First-principles data

## O-deficient, Gd-doped monoclinic HfO2 (P21/c), 6.25% of cation sites holding Gd and 1.56% of O sites empty for charge neutrality, zero stress, one Hf30Gd2O63 special quasirandom structure (SQS)
r2SCAN+rVV10 results
average Bader charge of Gd: 2.20 e
average Bader charge of Hf: 2.72 e
average Bader charge of O: -1.36 e